Sn substituting for As (Sn_As) in InAs (q = +1, spin state 2S = 2) was studied in PBEsol (remark: rough, as its electronic state depends on the k-points; the host's gap nearly or wholly closes in this functional), where its stretching force constant between Sn and In (the 3 nearest In) equals 4.8 eV/Å² and its stretching force constant between Sn and In (the 4th nearest In) equals 5.4 eV/Å².